Compound  Symmetry  Functional  Modulus of rigidity (G) [GPa]  Tensile modulus [GPa]  Poisson's ratio  Calculated density [g/cm³]  Modulus of hydrostatic compression [GPa]  Ranganathan–Ostoja-Starzewski anisotropy index
barium magnesium silicide (BaMg5Si2)  Immm  r2SCAN  37.4  88.3  0.18  2.74  45.9  0.14